DFT results

At the r2SCAN+rVV10 level, a random alloy of GeSe0.75S1.25 [Fdd2] shows an E_mix of 3.1 meV/atom, an Ω (regular solution model) of 0.020 eV per shared site, a ρ_calc of 3.55 g cm⁻³ and a volume expansion relative to Vegard's rule of 0.2 %.